crystal, symmetry, theory, result
K2SnGeBr6, R3, r2SCAN, G_VRH 2.55 GPa; E_VRH 6.66 GPa; elastic constant C11 10.58 GPa; elastic constant C12 5.99 GPa; elastic constant C13 4.17 GPa; elastic constant C33 5.79 GPa
N6PSbZn4, No. 8, HSE06, calculated electronic band gap 2.6 eV